When La1 Mg1 O6 Sr1 Ta1 (Pc, no. 7) is calculated with r2SCAN meta-GGA, the B/G is 1.80, the compressional wave velocity is 6.14 km s⁻¹, the transverse speed of sound is 3.47 km s⁻¹, the average acoustic velocity is 3.86 km s⁻¹, the θ_Debye is 492 K and the κ_min is 1.3 W/(m K). When BaCuO2 (P4/mmm) is calculated with r2SCAN meta-GGA, the B/G is 1.78, the compressional wave velocity is 5.53 km s⁻¹, the transverse speed of sound is 3.13 km s⁻¹, the average acoustic velocity is 3.49 km s⁻¹, the θ_Debye is 420 K and the κ_min is 1.1 W/(m K).